DFT results

Q: What does HISS+SOC give for the CsAc$_{2}$F$_{7}$ (100) surface (Cmmm, No. 65) (7.8 Å film)?
A: The theoretical band gap E$_{g}$ is 8.0 eV.

Task: estimate the HSE06 hybrid DFT result for the (0001) surface of LaLuO3 (R-3) (10.2 Å film).
Answer: theoretical minimum vertical band gap 3.127 eV
Experimentally, bulk LaLuO3 (perovskite, Pnma) has an optical gap of 5.6 eV.

Q: What does MACE-MPA-0 (machine-learned potential) give for the (100) surface of Mg5HfAu6 (C2/m) (20.9 Å film)?
A: The surface energy is 0.7 J m-2.

Q: What does r2SCAN meta-GGA give for a (10-11) film of CoNi2Al2 (about 9 Å thick (on the ordered crystal's own axes), with Si for the outermost Al) (remark: doubtful)?
A: The electron work function is 4.5 eV.

Task: estimate the r2SCAN meta-GGA result for Ta$_{3}$VMn$_{4}$Co$_{8}$ (Pm$\bar{3}$m, No. 221).
Answer: net magnetic moment μ 1.5 μ_B/atom

Task: estimate the DFT (PBEsol) result for N substituting for S (next to 1 Cu and 3 Ti) in Cu2Ti3CrS8 (R-3m) (1 in 16) (remark: not the ground state).
Answer: substitution energy 0.6 eV

Q: What does HSE06 hybrid DFT give for La$_{4}$ZnAl$_{2}$ (R$\bar{3}$m, No. 166)?
A: The N(E) within ~0.2 eV of E$_{F}$ is 0.805 states/eV per atom.

Task: estimate the r2SCAN+D3(BJ) result for barium-site strontium (4-fold site) in Ba$_{5}$As$_{2}$ (C2/c, No. 15) (10% Sr).
Answer: N(E) within ~0.4 eV of E$_{F}$ 0.825 states/eV per atom

Q: What does MACE-MPA-0 (machine-learned potential) give for the Cs$_{2}$RbMnO$_{4}$ (100) surface (Imm2, No. 44) (15.7 Å film)?
A: The surface energy is 0.3 J m-2.

Task: estimate the r2SCAN meta-GGA result for CsMgBi (P4/nmm, No. 129).
Answer: m$_{e}$* 0.12 m0

Q: What does rVV10 give for tellurium-site selenium (3-fold site) in SnSb$_{2}$Te$_{4}$ (R$\bar{3}$m, No. 166) (1 in 16)?
A: The theoretical E$_{gap}$ (HOMO-LUMO) is 0.149 eV.

Q: What does DFT (PBEsol) give for the (101̄0) face of β1-potassium hexafluorouranate(IV) (thickness t = 22.7 Å)?
A: The net magnetic moment μ is 0.2 μ_B/atom.

Q: What does r2SCAN+D3(BJ)-ATM give for a neutral niobium monovacancy (site 6 of 7) in Nb$_{13}$W$_{3}$ (Amm2, No. 38) (32-atom cell)?
A: The N(E) within ~0.4 eV of E$_{F}$ is 1.076 states/eV per atom.

Q: What does HISS give for the ordered Cs$_{0.5}$K$_{0.5}$C (010) surface (Pnma, No. 62) (8.8 Å film)?
A: The E$_{vac}$ − E$_{VBM}$ is 4.5 eV.

Task: estimate the optB88-vdW result for the (10-10) surface of Mg6RhBi2 (P-62m) (14.0 Å film).
Answer: N(E) within ~0.2 eV of E$_{F}$ 0.235 states/eV per atom

Task: estimate the HSE06 hybrid DFT result for the (110) surface of CaRhBi (Pnma) (7.9 Å film) (remark: doubtful: it includes the strain energy of another functional's geometry).
Answer: surface energy 1.0 J m-2

Task: estimate the DFT-LDA result for In$_{6}$GaBi (P4/mmm, No. 123).
Answer: theoretical band gap E$_{g}$ 0.0 eV

Q: What does mBEEF give for the (11-20) surface of Cd4ZnS5 (R3m) (8.1 Å film) (remark: doubtful: it includes the strain energy of another functional's geometry)?
A: The surface energy is 0.4 J m-2.

Task: estimate the DFT (PBEsol) result for strontium-site potassium (next to 1 Au and 2 Pd) in Sr$_{8}$Pd$_{5}$Au (I$\bar{4}$, No. 82) (1 in 16).
Answer: N(E) within ~0.4 eV of E$_{F}$ 0.436 states/eV per atom

Q: What does DFT (PBEsol) give for a neutral tellurium monovacancy (site 2 of 2) in ordered Ba$_{0.5}$Sr$_{0.5}$Te (R3m, No. 160) (28-atom cell) (remark: doubtful: the moment doesn't fit the electron count, so bands are partly filled on this k-mesh)?
A: The total spin magnetic moment of the cell is 0.750 μ_B and the largest single-site spin moment (m$_{max}$) is 0.023 μ_B.

Task: estimate the r2SCAN meta-GGA result for titanium-site manganese in TiRu$_{3}$RhAl$_{3}$ (P4mm, No. 99) (1 in 4).
Answer: lattice constant a 3.004 Å, c-axis lattice parameter 11.99 Å, average distance from the impurity site to the 14 nearest atoms 2.792 Å and ΔV/V (per-atom volumes) -0.489 %

Q: What does MACE-MPA-0 (machine-learned potential) give for chromium-site iridium in C11b Cr$_{2}$Al (I4/mmm, No. 139) (1 in 18)?
A: The substitution energy is -1.0 eV.

Q: What does r2SCAN meta-GGA give for indium-site yttrium (11-fold site) in Pt$_{2}$In$_{3}$ (P$\bar{3}$m1, No. 164) (1 in 18) (remark: doubtful)?
A: The substitution energy is -1.5 eV.

Q: What does WC give for the W$_{5}$Ag (100) surface (Cmmm, No. 65) (9.1 Å film)?
A: The electron work function is 4.8 eV.

Q: What does HSE06 hybrid DFT give for the (10-10) surface of Sr3PtGa3Ge2 (P-62m) (12.4 Å film)?
A: The theoretical band gap E$_{g}$ is 0.0 eV.

Task: estimate the HSE06+D3(BJ) result for ordered Hf$_{0.5}$Zr$_{0.5}$S$_{1.75}$Se$_{0.25}$ (Cm, No. 8).
Answer: theoretical band gap E$_{g}$ 1.6 eV

Q: What does HSE06 hybrid DFT give for the ZrNbGa (100) surface (I4/mmm, No. 139) (9.6 Å film)?
A: The theoretical band gap E$_{g}$ is 0.0 eV.

Task: estimate the HSE12 result for low-cristobalite BeF$_{2}$.
Answer: theoretical minimum vertical band gap 10.98 eV

Q: What does r2SCAN0 give for a neutral oxygen monovacancy (site 3 of 3) in V$_{2}$AgO$_{6}$ (P$\bar{1}$, No. 2) (36-atom cell)?
A: The theoretical maximum bandgap in the neighbourhood of the Fermi energy is 1.228 eV, the theoretical E$_{gap}$ (HOMO-LUMO) is 1.092 eV, the total spin magnetic moment of the cell is 2 μ_B and the largest single-site spin moment (m$_{max}$) is 0.593 μ_B.

Task: estimate the LAK result for La$_{6}$Hf$_{2}$Sc (Immm, No. 71) (remark: doubtful: it includes the strain energy of another functional's geometry).
Answer: formation energy per atom 0.2 eV/atom

Q: What does r2SCAN meta-GGA give for the Hf$_{4}$GeC$_{2}$Bi (11$\bar{2}$0) surface (P$\bar{6}$m2, No. 187) (5.0 Å film)?
A: The theoretical band gap E$_{g}$ is 0.0 eV.

Q: What does vdW-DF2 give for phosphorus-site silicon (4-fold site) in RbKAuP (Amm2, No. 38) (1 in 8)?
A: The total spin magnetic moment of the cell is 1 μ_B and the largest single-site spin moment (m$_{max}$) is 0.381 μ_B.